Cu3HfO5 in P21
functional: r2SCAN
decomposition energy ΔE_d (compound minus competing phases): 46 meV per atom
E_coh: 5.32 eV atom⁻¹

Sr2ZnGeS5 in Pca21
functional: r2SCAN
net magnetization: 0.0 Bohr magnetons per atom

Cd2MnO4 in Pbam
functional: r²SCAN+U
bulk elastic modulus: 167 GPa

BaSb2F12 in P-1
functional: the RPA on formation and cohesion (on r²SCAN's orbitals)
E_coh (RPA): 3.82 eV atom⁻¹
formation energy from exact exchange plus RPA correlation (EXX+RPA): -2.76 eV atom⁻¹

Na4Mn2Sc3RhS10 in P3m1
functional: r2SCAN
energy gain ΔE of the spin-spiral (SS) state vs. the lowest collinear state: 5.6 meV per magnetic atom

Ca2TiF6 in I4/mmm
functional: r²SCAN+U
remark: the magnetic order is undecided
largest local moment: 1.50 μB
μ_0M_s: 0.20 T
energy of the lowest non-ferromagnetic order relative to the ferromagnetic state: 0.0 meV per magnetic atom

PtGa2SiS6 in R-3m
functional: r²SCAN+rVV10
largest local moment: 0.74 μB
μ_0M_s: 0.00 T
magnitude of the spin polarisation of the Fermi-level density of states: 0.00 %
energy of the lowest non-ferromagnetic order relative to the ferromagnetic state: -45 meV per magnetic atom

CsTlGe2Te3 in P2_13
functional: HSE06
calculated band gap: 1.7 eV

MnTc3O8 in C222
functional: r2SCAN
theoretical density: 5.53 g/cm3
decomposition energy ΔE_d (compound minus competing phases): 142 meV per atom
E_coh: 5.33 eV atom⁻¹
electronic DOS g(E_F): 0.19 per eV per atom

V3Fe5Zn2 in R3m
functional: r2SCAN
net magnetization: 0.0 Bohr magnetons per atom

V3Sb4 in Fmmm
functional: r²SCAN+rVV10
theoretical density: 6.73 g/cm3
E_coh: 3.87 eV atom⁻¹
electronic DOS g(E_F): 0.485 per eV per atom

Mn2Sc2S5 in Cm
functional: r²SCAN+rVV10
atomic volume: 21 Å3/atom

Mn2GaN in P6_3/mmc
functional: r2SCAN
shear modulus of elasticity: 58 GPa
Young's modulus: 141 GPa

CaFeAlGe2 in P3m1
functional: r2SCAN
theoretical density: 4.27 g/cm3
decomposition energy ΔE_d (compound minus competing phases): 157 meV per atom
E_coh: 3.90 eV atom⁻¹

YBi2SbTe6 in R3m
functional: r²SCAN+rVV10
net magnetization: 0.0 Bohr magnetons per atom

HfTi2O6 in Pbcn, no spin
functional: r²SCAN+rVV10
theoretical density: 6.58 g/cm3
E_coh: 7.27 eV atom⁻¹

KTaS4 in P1
functional: HSEsol
calculated E_g^dir: 2.04 eV
theoretical density: 3.43 g/cm3

Ta3P in P42/n
functional: r2SCAN
formation energy: -0.7 eV atom⁻¹

CaZnUO5 in Pca21
functional: r2SCAN
theoretical density: 6.50 g/cm3
decomposition energy ΔE_d (compound minus competing phases): 70 meV per atom
E_coh: 5.85 eV atom⁻¹

Ge2Se5 in C2/c
functional: r²SCAN+rVV10
calculated band gap: 1.2 eV

ScCrO3 in R-3
functional: a learned potential, on a structure that the potential relaxed and DFT didn't
equilibrium volume V_0 from ML force field relaxation only (no DFT relaxation): 10.58 Å3/atom
energy of formation ΔE_f from a machine-learned interatomic potential at the geometry optimized with that potential rather than DFT: -3.098 eV atom⁻¹
MLP-predicted formation energy with respect to competing phases for a structure relaxed by the MLP only, without DFT: 49 meV per atom

AgZn2InTe4 in I-4, light: sun, lifetime: 1, gap: HSE06, bands: semilocal
functional: HSE06, with r²SCAN's spin-orbit correction
calculated cell absorber E_g: 1.11 eV

CoCrF7 in C2/m
functional: HSE06+D3
formation energy: -2.4 eV atom⁻¹

TiNb3Te2Se4 in C222_1
functional: r2SCAN
atomic volume: 22 Å3/atom